PET-MAD-S 1.6 (machine-learned potential) predicts that BaPb3S4 in Cmmm (-1.6% uniaxial strain along [010]) has an energy relative to the unstrained cell of 2.948 meV/atom and a uniaxial stress, positive in tension of -2.115 GPa.

DFT (PBEsol) gives Zn2Mg2Ba in Cmmm (remark: without LO-TO splitting) a highest zone-center phonon of 212 cm⁻¹.

PET-OMAD-S+D3(BJ) (machine-learned potential) predicts that ordered W0.5Mo0.5S2 in P-6m2 (remark: without LO-TO splitting) has a highest zone-center phonon of 468 cm⁻¹.

hybrid DFT (HSE06) predicts that MgRb2SiO4 in I-42m has a calculated band gap of 5.4 eV.

hybrid DFT (HSE06) predicts that ordered Ge0.375Si0.625 in R3m has a calculated band gap of 1.0 eV.

DFT (PBEsol) gives MoLi3O3F3 in R3 (-2% biaxial strain in the (0001) plane) (remark: without LO-TO splitting) a highest zone-center phonon of 928 cm⁻¹.

TPSS predicts that B2NP in R3m (remark: doubtful: the gap is so narrow that the bands may be inverted) has an electron effective mass of 0.39 electron masses.

RS-DDH gives beryllium sulfide (BeS) in P42/mnm a calculated band gap of 4.6 eV. When BeS (F-43m) is measured, the band gap is 5.5 eV.